DFT results

Calculations on an O vacancy with added N near the interface of Al2O3 on cation-terminated In0.5Ga0.5As(001) (0.1 Å into the In0.5Ga0.5As from interface 1, the upper cation-terminated (001) face of In0.5Ga0.5As against Al2O3) with r2SCAN (remark: one site in one model; a metastable level in HSE06; includes a wider rearrangement of the stack; the same calculation in HSE06 missed its lab check) yield an energy of the 0/-1 transition level relative to the valence-band edge of In0.5Ga0.5As of 0.11 eV.